Mn3Ni12Sb in Im-3m, (100) surface; r²SCAN; surface formation energy: 2.24 J m⁻²
monoclinic Ca23CrSn4O32 (100) in P2/m; r²SCAN; surface formation energy: 0.77 J m⁻²
monoclinic Sr2ScSbO6 (111) in P2_1/c; r²SCAN; surface formation energy: 1.43 J m⁻²
Sc3TeSe in P21/m, (101) surface; r²SCAN; surface formation energy: 0.73 J m⁻²
monoclinic Zr5N2 (71-1) in C2/c; r²SCAN; surface formation energy: 2.05 J m⁻²
cubic ZrPdSn (210) in F-43m; r2SCAN+rVV10; surface formation energy: 2.09 J m⁻²
tetragonal ordered ZnTe0.2S0.8 (101) in I-4m2; r2SCAN+rVV10 (remark: may be polar); surface formation energy: 0.66 J m⁻²
orthorhombic YMg4Cu (110) in Cmmm; r²SCAN; surface formation energy: 0.87 J m⁻²
La2Fe2P2N in C2/m, (001) surface; r²SCAN; surface formation energy: 0.85 J m⁻²
rhombohedral Mg2Fe2ZrTi(PO4)6 (11-26) in R3; r2SCAN+U (remark: perhaps lowered by a distortion); surface formation energy: 0.83 J m⁻²
orthorhombic Al5Si (010) in Cmmm; r²SCAN; surface formation energy: 0.94 J m⁻²
tetragonal RbSH (112) in I4/m; r2SCAN+rVV10; surface formation energy: 0.28 J m⁻²
cubic CdUF6 (210) in Fm-3m; r2SCAN+rVV10; surface formation energy: 0.49 J m⁻²
LaAg4In3(SeO4)8 in C2/m, (110) surface; r²SCAN (remark: perhaps lowered by a distortion); surface formation energy: 0.43 J m⁻²
tetragonal MgZnGe2P4 (211) in I-4; r²SCAN; surface formation energy: 0.93 J m⁻²
cubic Sc2PdIn (331) in Fm-3m; r²SCAN; surface formation energy: 1.14 J m⁻²
tetragonal Ag2BeGeSe4 (101) in I-4, differently terminated; r2SCAN+rVV10; surface formation energy: 0.54 J m⁻²
pyrochlore Lu2Sn2O7 (211); r2SCAN+rVV10 (remark: may be polar); surface formation energy: 2.14 J m⁻²
CdZn4S5 in I-4, (100) surface; r²SCAN; surface formation energy: 0.70 J m⁻²
hexagonal BiTa7O19 (0001) in P-6c2; r²SCAN; surface formation energy: 1.56 J m⁻²
cubic HfRh3B (100) in Pm-3m; r2SCAN+rVV10; surface formation energy: 2.58 J m⁻²
skutterudite Sn3Ir2Se3 in R-3, (0001) surface; r2SCAN+rVV10; surface formation energy: 1.19 J m⁻²
orthorhombic LaNi2Si (131) in Cmcm, spin polarization neglected; r²SCAN; surface formation energy: 1.26 J m⁻²
orthorhombic ordered Mg0.75Zn0.25Te (210) in Pmn2_1; r²SCAN; surface formation energy: 0.32 J m⁻²
tetragonal Mg4Ga8Sn3SiN16 (114) in I-4m2; r²SCAN; surface formation energy: 1.93 J m⁻²
trigonal TaNi15Si24 (01-12) in P3m1, spin polarization neglected; r²SCAN (remark: perhaps lowered by a distortion); surface formation energy: 1.62 J m⁻²
cubic Ba2HfTiO6 (211) in Fm-3m; r2SCAN+rVV10; surface formation energy: 1.52 J m⁻²
orthorhombic KDyZnSe3 (010) in Cmcm; r2SCAN+rVV10; surface formation energy: 0.36 J m⁻²
LaRh4Bi12 in Im-3, (100) surface; r2SCAN+rVV10; surface formation energy: 0.73 J m⁻²
rhombohedral Cs6OBr4 (11-20) in R-3c; r2SCAN+rVV10; surface formation energy: 0.20 J m⁻²
Li2CuSb in F-43m, (111) surface; r2SCAN+rVV10 (remark: may be polar); surface formation energy: 0.74 J m⁻²
Ti5Sn5O14 in P1, (110) surface; r2SCAN+U+rVV10; surface formation energy: 0.47 J m⁻²